Relaxed structures from a DFT study of these cases:
- the sublimation Ti2(C8H14NO2)2(OiPr)6(s) → Ti2(C8H14NO2)2(OiPr)6(g) (C8H14NO2 has SMILES COCCN=C(C)C=C(C)[O-]); molecular crystal, hypothetical packing copied from the Zr analogue
- the sublimation 1/2 Ti2(C8H14NO2)2(OiPr)6(s) → TiC17H35NO5(g) (C8H14NO2 has SMILES COCCN=C(C)C=C(C)[O-]); molecular crystal, hypothetical packing copied from the Zr analogue
- gaseous Ti2(C8H14NO2)2(OiPr)6 in the saturated vapor over solid Ti2(C8H14NO2)2(OiPr)6 (C8H14NO2 has SMILES COCCN=C(C)C=C(C)[O-]); molecular crystal, hypothetical packing copied from the Zr analogue
- gaseous TiC17H35NO5 in the saturated vapor over solid Ti2(C8H14NO2)2(OiPr)6 (C8H14NO2 has SMILES COCCN=C(C)C=C(C)[O-]); molecular crystal, hypothetical packing copied from the Zr analogue
- gaseous Ti2(C8H14NO2)2(OiPr)6 (C8H14NO2 has SMILES COCCN=C(C)C=C(C)[O-]); hypothetical packing copied from the Zr analogue
- gaseous TiC17H35NO5, the monomer of Ti2(C8H14NO2)2(OiPr)6 (C8H14NO2 has SMILES COCCN=C(C)C=C(C)[O-]); hypothetical packing copied from the Zr analogue

They can include metastable forms, forms that only their symmetry keeps from distorting, and reference structures, such as a clean host or a free molecule. Many lattices were held, and may come from another functional.

A free molecule (34 C, 70 H, 2 N, 10 O and 2 Ti atoms), relaxed in rev-vdW-DF2:
118
pbc="F F F"
H 5.048 -1.37 2.066
H -5.048 1.37 -2.066
H 4.364 4.598 0.168
H 5.344 4.648 1.674
H 3.735 5.45 1.62
H -4.364 -4.598 -0.168
H -5.344 -4.648 -1.674
H -3.735 -5.45 -1.62
H 4.015 -3.875 -0.065
H 5.516 -3.182 0.633
H 5.062 -2.865 -1.073
H -4.015 3.875 0.065
H -5.516 3.182 -0.633
H -5.062 2.865 1.073
H 4.151 1.717 3.235
H 4.802 0.099 3.633
H 3.114 0.502 4.016
H -4.151 -1.717 -3.235
H -4.802 -0.099 -3.633
H -3.114 -0.502 -4.016
H 1.544 -3.623 -2.033
H 2.019 -3.854 -3.741
H 0.356 -3.337 -3.343
H 0.62 -1.219 -4.819
H 2.277 -1.732 -5.25
H 1.998 -0.123 -4.522
H 3.546 2.728 -3.457
H 4.844 3.488 -2.489
H 3.133 3.72 -2.035
H 4.978 -0.159 -1.484
H 4.616 0.416 -3.139
H 5.931 1.174 -2.19
H -1.544 3.623 2.033
H -2.019 3.854 3.741
H -0.356 3.337 3.343
H -0.62 1.219 4.819
H -2.277 1.732 5.25
H -1.998 0.123 4.522
H -3.546 -2.728 3.457
H -4.844 -3.488 2.489
H -3.133 -3.72 2.035
H -4.978 0.159 1.484
H -4.616 -0.416 3.139
H -5.931 -1.174 2.19
H 0.923 3.46 -1.301
H -0.631 4.154 -1.836
H -0.448 3.585 -0.152
H -0.602 0.656 -3.325
H -0.72 2.394 -3.734
H 0.837 1.697 -3.186
H -0.923 -3.46 1.301
H 0.631 -4.154 1.836
H 0.448 -3.585 0.152
H 0.602 -0.656 3.325
H 0.72 -2.394 3.734
H -0.837 -1.697 3.186
H 2.425 3.178 0.17
H 1.785 3.999 1.627
H -2.425 -3.178 -0.17
H -1.785 -3.999 -1.627
H 1.863 1.864 2.891
H 0.793 1.838 1.497
H -1.863 -1.864 -2.891
H -0.793 -1.838 -1.497
H 2.922 -1.721 -2.834
H 4.253 2.019 -0.538
H -2.922 1.721 2.834
H -4.253 -2.019 0.538
H -1.748 1.987 -1.566
H 1.748 -1.987 1.566
O 3.766 3.36 1.749
O -3.766 -3.36 -1.749
O 2.867 -1.517 -0.426
O -2.867 1.517 0.426
O 1.105 -1.013 -2.185
O 2.643 1.158 -1.486
O -1.105 1.013 2.185
O -2.643 -1.158 1.486
C 4.203 -1.037 1.464
C -4.203 1.037 -1.464
C 3.881 -1.777 0.348
C -3.881 1.777 -0.348
C 3.487 0.116 1.924
C -3.487 -0.116 -1.924
N 2.499 0.657 1.243
N -2.499 -0.657 -1.243
O -0.186 1.009 -0.666
O 0.186 -1.009 0.666
C 4.324 4.578 1.274
C -4.324 -4.578 -1.274
C 4.676 -2.993 -0.048
C -4.676 2.993 0.048
C 3.921 0.645 3.276
C -3.921 -0.645 -3.276
C 1.416 -3.237 -3.056
C 1.678 -1.175 -4.512
C 3.86 2.997 -2.435
C 4.925 0.729 -2.128
C -1.416 3.237 3.056
C -1.678 1.175 4.512
C -3.86 -2.997 2.435
C -4.925 -0.729 2.128
C -0.17 3.383 -1.197
C -0.254 1.662 -3.053
C 0.17 -3.383 1.197
C 0.254 -1.662 3.053
C 2.432 3.167 1.274
C -2.432 -3.167 -1.274
C 1.852 1.858 1.788
C -1.852 -1.858 -1.788
C 1.852 -1.775 -3.119
C 3.931 1.743 -1.564
C -1.852 1.775 3.119
C -3.931 -1.743 1.565
C -0.65 2.001 -1.621
C 0.65 -2.001 1.621
Ti 1.528 -0.043 -0.672
Ti -1.528 0.043 0.672

The crystal (TiC17H35NO5), relaxed in rev-vdW-DF2 with the lattice free:
{"group": "P-1", "cell": {"a": 9.904, "b": 10.278, "c": 11.83, "alpha": 109.57, "beta": 96.41, "gamma": 114.28}, "sites": [["C", "2i", 0.1469, 0.3686, 0.373], ["C", "2i", 0.1676, 0.1536, 0.9925], ["C", "2i", 0.17, 0.0188, 0.8883], ["C", "2i", 0.1823, 0.7269, 0.0865], ["C", "2i", 0.1836, 0.8599, 0.1922], ["C", "2i", 0.1928, 0.5211, 0.7562], ["C", "2i", 0.1969, 0.291, 0.446], ["C", "2i", 0.2096, 0.8011, 0.5434], ["C", "2i", 0.2176, 0.5028, 0.2428], ["C", "2i", 0.2373, 0.944, 0.5171], ["C", "2i", 0.2413, 0.4173, 0.7981], ["C", "2i", 0.3094, 0.0087, 0.2439], ["C", "2i", 0.3114, 0.1458, 0.331], ["C", "2i", 0.3278, 0.0245, 0.9122], ["C", "2i", 0.3822, 0.0931, 0.6105], ["C", "2i", 0.4169, 0.4878, 0.8423], ["C", "2i", 0.4638, 0.2956, 0.3794], ["H", "2i", 0.0356, 0.2816, 0.2993], ["H", "2i", 0.0527, 0.1458, 0.9731], ["H", "2i", 0.0659, 0.4687, 0.7287], ["H", "2i", 0.0816, 0.9058, 0.8843], ["H", "2i", 0.1044, 0.6963, 0.4741], ["H", "2i", 0.1091, 0.4137, 0.1665], ["H", "2i", 0.1163, 0.7108, 0.9967], ["H", "2i", 0.1188, 0.2666, 0.504], ["H", "2i", 0.123, 0.6158, 0.0959], ["H", "2i", 0.1289, 0.4625, 0.4385], ["H", "2i", 0.1927, 0.4034, 0.876], ["H", "2i", 0.1954, 0.8207, 0.6376], ["H", "2i", 0.1955, 0.1501, 0.084], ["H", "2i", 0.2003, 0.6015, 0.3], ["H", "2i", 0.2333, 0.5331, 0.6754], ["H", "2i", 0.2422, 0.6398, 0.8326], ["H", "2i", 0.2533, 0.9198, 0.4229], ["H", "2i", 0.2533, 0.2675, 0.9978], ["H", "2i", 0.2998, 0.7504, 0.0812], ["H", "2i", 0.3086, 0.7782, 0.5373], ["H", "2i", 0.3112, 0.5471, 0.2016], ["H", "2i", 0.3134, 0.3755, 0.5122], ["H", "2i", 0.3271, 0.9242, 0.8385], ["H", "2i", 0.3584, 0.0214, 0.0034], ["H", "2i", 0.375, 0.1197, 0.7071], ["H", "2i", 0.3966, 0.1946, 0.5909], ["H", "2i", 0.4133, 0.0245, 0.2143], ["H", "2i", 0.4178, 0.1341, 0.9141], ["H", "2i", 0.4478, 0.4107, 0.8723], ["H", "2i", 0.4489, 0.3888, 0.3636], ["H", "2i", 0.4531, 0.7258, 0.6677], ["H", "2i", 0.4675, 0.5022, 0.7661], ["H", "2i", 0.4687, 0.6043, 0.9219], ["H", "2i", 0.4849, 0.0769, 0.6037], ["H", "2i", 0.486, 0.6606, 0.5187], ["N", "2i", 0.1889, 0.1419, 0.3666], ["O", "2i", 0.0587, 0.8244, 0.228], ["O", "2i", 0.1003, 0.9634, 0.512], ["O", "2i", 0.1296, 0.0225, 0.7712], ["O", "2i", 0.1792, 0.2666, 0.6983], ["O", "2i", 0.2625, 0.4355, 0.317], ["Ti", "2i", 0.0328, 0.0625, 0.6568]]}

A free molecule (34 C, 70 H, 2 N, 10 O and 2 Ti atoms), relaxed in rev-vdW-DF2:
118
pbc="F F F"
H -5.468 1.624 0.113
H 5.375 -1.374 -0.858
H -3.966 -4.541 1.54
H -5.339 -4.087 2.608
H -3.731 -4.462 3.32
H 4.076 4.661 -1.276
H 5.264 4.287 -2.573
H 3.631 4.907 -3
H -3.855 3.214 -2.484
H -5.494 2.689 -1.974
H -4.584 1.781 -3.226
H 4.238 -3.178 1.829
H 5.766 -2.512 1.168
H 4.971 -1.756 2.588
H -4.881 -0.552 2.726
H -5.712 0.923 2.146
H -4.215 1.056 3.09
H 4.423 0.94 -3.166
H 5.234 -0.626 -2.868
H 3.594 -0.586 -3.552
H 0.198 1.135 -4.694
H -1.214 1.915 -3.916
H -1.393 1.116 -5.506
H 0.327 -1.448 -4.732
H -1.245 -1.521 -5.583
H -1.022 -2.393 -4.036
H -2.974 -4.184 -2.377
H -4.337 -4.591 -1.292
H -2.694 -4.378 -0.626
H -4.841 -0.915 -2.085
H -4.218 -2.123 -3.252
H -5.607 -2.523 -2.195
H 0.798 -2.382 3.868
H 1.245 -1.687 5.452
H -0.311 -1.246 4.694
H 0.326 1.234 4.858
H 1.926 0.848 5.558
H 1.812 1.814 4.056
H 2.868 4.047 2.64
H 4.198 4.566 1.563
H 2.534 4.423 0.93
H 4.74 0.838 1.952
H 4.148 1.909 3.257
H 5.494 2.435 2.203
H 2.458 -2.536 -1.099
H 1.468 -3.834 -1.818
H 1.187 -2.135 -2.297
H -0.001 -3.361 1.672
H 0.922 -4.503 0.66
H 1.721 -3.052 1.345
H 0.487 3.797 -0.156
H -1.187 4.407 -0.117
H -0.699 3.252 -1.388
H -1.077 1.829 2.674
H -1.357 3.56 2.325
H 0.299 2.882 2.261
H -2.231 -2.861 1.217
H -1.982 -2.843 2.995
H 2.23 3.15 -1.02
H 1.771 3.367 -2.736
H -2.623 -0.44 3.072
H -1.161 -0.786 2.142
H 2.118 0.941 -3.155
H 0.86 1.304 -1.984
H -2.335 -0.297 -3.697
H -4.13 -2.349 -0.183
H 2.481 -0.57 3.586
H 3.962 2.452 0.234
H -0.542 -3.06 -0.733
H -2.059 2.201 0.427
O -3.954 -2.614 2.364
O 3.774 2.91 -2.387
O -2.659 1.046 -1.554
O 2.826 -1.006 1.225
O -0.637 -0.264 -2.529
O -2.46 -1.811 -1.257
O 0.794 -0.085 2.531
O 2.321 1.797 1.284
C -4.483 1.186 -0.046
C 4.416 -0.982 -0.52
C -3.849 1.471 -1.238
C 3.979 -1.357 0.729
C -3.927 0.431 1.039
C 3.684 -0.165 -1.441
N -2.775 -0.199 0.95
N 2.555 0.435 -1.123
O 0.156 -1.267 -0.027
O -0.323 1.141 0.157
C -4.255 -3.999 2.461
C 4.201 4.263 -2.302
C -4.499 2.342 -2.28
C 4.799 -2.252 1.618
C -4.735 0.458 2.322
C 4.275 -0.095 -2.835
C -0.889 1.06 -4.527
C -0.766 -1.477 -4.591
C -3.407 -4.008 -1.378
C -4.646 -1.984 -2.246
C 0.748 -1.477 4.492
C 1.37 0.977 4.615
C 3.27 3.975 1.616
C 4.541 1.882 2.228
C 1.451 -2.793 -1.456
C 0.789 -3.437 0.911
C -0.564 3.523 -0.33
C -0.759 2.675 2.049
C -2.557 -2.384 2.162
C 2.395 2.765 -2.042
C -2.256 -0.893 2.134
C 1.947 1.314 -2.132
C -1.234 -0.247 -3.817
C -3.684 -2.517 -1.185
C 1.421 -0.303 3.783
C 3.542 2.515 1.26
C 0.413 -2.662 -0.347
C -0.983 2.371 0.573
Ti -1.418 -0.364 -0.853
Ti 1.382 0.296 0.824

A free molecule (17 C, 35 H, 1 N, 5 O and 1 Ti atoms), relaxed in rev-vdW-DF2:
59
pbc="F F F"
H 0.618 2.251 3.864
H 2.125 -3.29 1.43
H 3.104 -3.244 2.94
H 3.912 -3.484 1.353
H -2.063 3.698 2.207
H -1.576 3.119 3.833
H -2.672 2.144 2.8
H 3.474 0.443 3.162
H 2.71 1.733 4.138
H 3.706 2.154 2.731
H -1.936 3.106 -1.417
H -3.672 3.034 -1.835
H -2.457 2.346 -2.95
H -3.61 0.029 -2.863
H -4.865 0.72 -1.793
H -3.944 -0.719 -1.276
H -2.049 -2.308 -1.068
H -2.234 -3.818 -0.123
H -0.694 -3.464 -0.957
H -1.738 -1.13 2.527
H -2.722 -0.956 1.044
H -2.84 -2.446 2.026
H -0.331 -1.373 -3.011
H 0.901 -1.657 -4.277
H 1.271 -2.031 -2.57
H 0.917 2.117 -3.733
H 0.675 0.859 -4.981
H -0.541 1.085 -3.687
H 2.329 -1.534 -0.067
H 4.119 -1.363 -0.07
H 3.91 0.869 1.014
H 3.104 0.776 -0.573
H -3.093 1.333 -0.117
H -0.473 -3.009 1.477
H 2.347 0.115 -3.288
O 3.227 -1.556 1.808
O -0.83 1.744 0.921
O -1.568 0.485 -1.194
O -0.085 -1.287 0.463
O 1.163 0.475 -1.668
C 0.554 1.902 2.834
C -0.628 2.112 2.161
C 1.743 1.366 2.247
N 1.77 0.884 1.022
C 3.085 -2.967 1.878
C -1.794 2.811 2.802
C 2.979 1.423 3.121
C -2.715 2.491 -1.889
C -3.874 0.238 -1.814
C -1.532 -3.016 -0.403
C -2.151 -1.669 1.66
C 0.746 -1.33 -3.237
C 0.535 1.102 -3.916
C 3.186 -1.08 0.463
C 3.055 0.436 0.473
C -2.823 1.144 -1.177
C -1.025 -2.289 0.838
C 1.265 0.092 -3.036
Ti 0.005 0.384 -0.246

A free molecule (17 C, 35 H, 1 N, 5 O and 1 Ti atoms), relaxed in rev-vdW-DF2:
59
pbc="F F F"
H 0.207 1.873 4.141
H 1.138 -3.941 2.88
H 2.314 -3.715 4.223
H 2.87 -4.362 2.641
H -3.122 1.504 3.247
H -2.627 3.053 2.547
H -2.039 2.588 4.176
H 2.813 -0.287 3.712
H 2.285 1.263 4.437
H 3.304 1.255 2.979
H -2.481 3.113 -2.063
H -4.206 2.692 -2.259
H -2.969 1.894 -3.274
H -3.788 -0.426 -2.463
H -5.025 0.349 -1.429
H -3.827 -0.765 -0.709
H -0.575 -4.161 -0.435
H -1.641 -4.205 -1.87
H -2.152 -3.325 -0.401
H 1.056 -1.661 -2.767
H 1.343 -3.168 -1.851
H 0.312 -3.192 -3.311
H 1.847 3.723 -1.369
H 0.899 4.09 -2.842
H 0.062 3.676 -1.318
H 2.188 0.551 -3.412
H 2.181 2.193 -4.111
H 3.117 1.857 -2.624
H 1.292 -2.506 1.024
H 3.068 -2.671 0.792
H 3.316 -0.23 1.404
H 2.426 -0.553 -0.092
H -3.225 1.603 -0.216
H -1.364 -1.73 -2.154
H 0.047 1.728 -2.869
O 2.446 -2.314 2.75
O -1.352 1.075 1.32
O -1.691 0.716 -1.228
O -0.238 -1.504 -0.446
O 1.003 1.196 -1.125
C 0.107 1.427 3.152
C -1.112 1.539 2.519
C 1.239 0.729 2.63
N 1.205 0.126 1.458
C 2.176 -3.654 3.135
C -2.284 2.214 3.174
C 2.479 0.736 3.495
C -3.181 2.289 -2.267
C -3.976 0.015 -1.471
C -1.29 -3.577 -1.036
C 0.593 -2.6 -2.426
C 0.943 3.458 -1.941
C 2.188 1.623 -3.169
C 2.276 -2.121 1.345
C 2.373 -0.639 1.005
C -3.026 1.185 -1.225
C -0.627 -2.307 -1.558
C 0.975 1.979 -2.315
Ti -0.27 0.307 -0.146

A free molecule (17 C, 35 H, 1 N, 5 O and 1 Ti atoms), relaxed in rev-vdW-DF2:
59
pbc="F F F"
H 2.163 3.73 -0.562
H -4.082 0.818 1.965
H -3.623 0.432 0.259
H -3.576 2.137 0.843
H -0.416 3.811 -2.827
H 0.648 2.566 -3.497
H 1.36 4.037 -2.755
H 1.264 4.142 2.517
H 2.771 3.974 1.6
H 2.361 2.786 2.868
H 3.627 -0.927 -1.34
H 3.577 -1.044 -3.123
H 2.756 -2.276 -2.119
H 0.521 -1.806 -3.315
H 1.301 -0.564 -4.337
H -0.121 -0.137 -3.333
H -4.152 -2.043 -0.453
H -4.148 -2.771 -2.084
H -4.242 -0.997 -1.902
H -0.527 -3.001 -0.963
H -1.922 -3.195 0.13
H -1.936 -3.974 -1.483
H 1.984 -0.96 3.237
H 3.142 -2 2.364
H 2.579 -0.475 1.618
H -0.204 -3.765 1.936
H 1.443 -3.97 2.597
H 0.278 -2.886 3.412
H -2.149 1.429 3.479
H -1.823 2.75 2.295
H 0.299 2.195 3.409
H 0.068 0.448 3.065
H 1.994 0.695 -2.295
H -1.944 -1.721 -2.569
H 1.463 -2.453 0.597
O -2.055 0.854 1.476
O -0.375 1.683 -1.212
O 1.046 -0.565 -0.977
O -1.863 -0.661 -0.815
O 0.027 -1.198 1.339
C 1.428 2.954 -0.345
C 0.538 2.59 -1.352
C 1.244 2.574 1.013
N 0.441 1.583 1.346
C -3.422 1.078 1.119
C 0.55 3.3 -2.682
C 1.95 3.41 2.06
C 3 -1.205 -2.199
C 0.797 -0.741 -3.373
C -3.796 -1.914 -1.488
C -1.623 -3.078 -0.924
C 2.275 -1.33 2.24
C 0.629 -3.247 2.432
C -1.609 1.692 2.55
C -0.107 1.467 2.688
C 1.718 -0.376 -2.211
C -2.272 -1.827 -1.512
C 1.112 -2.075 1.582
Ti -0.368 0.041 0.015
